Calculated properties

PBEsol on r2SCAN geometries run on substitutional In on the Mo site in amorphous Mo₂C, average over sites (remark: not checked against measurements; a learned potential made the glass; only 2 sites gave a value; sites were chosen for an easy hop of the host's atom) finished: migration energy for exchange with a neighbouring Mo vacancy = 0.39 eV, excess activation energy of vacancy-mediated hopping over Mo's own (hop barrier difference less vacancy binding) = -1.32 eV